Computed values

r2SCAN run on SnCSi6 (space group P-42m) finished: formation enthalpy = 0.31 eV/atom
LAK run on ScSbS2 (space group C2/c) (remark: doubtful: it includes the strain energy of another functional's geometry) finished: formation enthalpy = -1.34 eV/atom
PBEsol run on zircon-type ScPO4 finished: formation enthalpy = -3.00 eV/atom
PET-OMAD-S (machine-learned potential) run on WMoRu2 (space group Pmmm) finished: formation enthalpy = 0.06 eV/atom
N12 run on Ag2MnSnS4 (space group I-42m) finished: formation enthalpy = -0.06 eV/atom
r2SCAN run on ZrGe2O6 (space group P-31m) finished: formation enthalpy = -2.49 eV/atom
PBEsol run on Ca2NiAuIn4 (space group Amm2) finished: formation enthalpy = -0.49 eV/atom
r2SCAN-L run on NiAu5 (space group Cmmm) finished: formation enthalpy = 0.07 eV/atom
AM05 run on Zr3W2 (space group I4/mmm) (remark: doubtful: it includes the strain energy of another functional's geometry) finished: formation enthalpy = 0.21 eV/atom
PBEsol run on RbGaGeBrCl5 (space group P1) finished: formation enthalpy = -1.22 eV/atom
PET-OMat-S+D3(BJ) (machine-learned potential) run on CdIn2SeTe3 (space group P1) finished: formation enthalpy = -0.37 eV/atom
HSE06 run on NaBiHf2O6 (space group R3) finished: formation enthalpy = -2.70 eV/atom
revTPSS run on MnCo3Se4 (space group P-43m) (remark: doubtful: it includes the strain energy of another functional's geometry) finished: formation enthalpy = 0.00 eV/atom
PET-OMat-S (machine-learned potential) run on Ba4LiZn (space group P4/mmm) finished: formation enthalpy = -0.04 eV/atom
optPBE-vdW run on tetradymite-type Sb2SeTe2 finished: formation enthalpy = -0.20 eV/atom
r2SCAN run on SrMgIn2Zn2 (space group P-3m1) finished: formation enthalpy = -0.29 eV/atom
optB86b-vdW run on TaWNi (space group Ima2) finished: formation enthalpy = -0.09 eV/atom
LDA run on LaY2ZrO (space group P4/mmm) finished: formation enthalpy = -1.27 eV/atom
HSE06 run on LiBC (space group P-6m2) (remark: doubtful: it includes the strain energy of another functional's geometry) finished: formation enthalpy = -0.42 eV/atom
r2SCAN+SOC run on ScMoC2 (space group P6_3/mmc) finished: formation enthalpy = -0.52 eV/atom
r2SCAN run on In3AlAs2Sb2 (space group P3m1) finished: formation enthalpy = -0.29 eV/atom
MACE-MPA-0 (machine-learned potential) run on SmIr2Sn2 (space group I4/mmm) finished: formation enthalpy = -0.44 eV/atom
PET-OMAD-S (machine-learned potential) run on CaInGe (space group P3m1) finished: formation enthalpy = -0.41 eV/atom
SOGGA11 run on Zr4Ta4Al3Ga (space group Amm2) finished: formation enthalpy = -0.33 eV/atom